Crystal, Case, Theory, Remark, "Adsorption energy before reaction, E(adsorbed) − E(separated) [eV]", "Reaction energy at the most stable site found, from separated reactants to product [eV]"
hydroxylated α-cristobalite SiO2(101) with 4.9 single silanols per nm², "reaction O-BMe2* + O3 → O-BMe(OOOMe)* (oxidant's insertion; following O-H* + BMe3 → O-BMe2* + CH4; the grafted B is bonded to one O of the surface), surface cell area 1.63 nm²", r2SCAN+rVV10, not checked against measurements, -0.33, -3.52